Calculated properties

## free-standing 2H-MoSe2 monolayer with Fe at the Se site
HSE06 results
ground-state charge for electron chemical potential at midgap: 0.00 e
most positive stable charge state: 1 e
lowest stable charge state: -1 e

## Cl adsorbed on free-standing single-layer 2H-MoS2
r²SCAN+rVV10 results
ground-state charge for electron chemical potential at midgap: 0.00 e

## isolated Sc adatom on an unsupported hBN monolayer
rev-vdW-DF2 results
ground-state charge for electron chemical potential at midgap: 0.00 e

## O adsorbed on free-standing single-layer 2H-MoTe2
r²SCAN+rVV10 results
ground-state charge for electron chemical potential at midgap: 0.00 e